First-principles data

Task: estimate the r²SCAN+rVV10 with HSE06 band edges result for hexagonal MoTe2(0001) with a cubic ZrRh3(111) overlayer (remark: this method failed a lab check: a barrier's change between two metals on one substrate).
Answer: E_c − E_F at the interface 0.42 eV and E_F − E_v at the interface 0.79 eV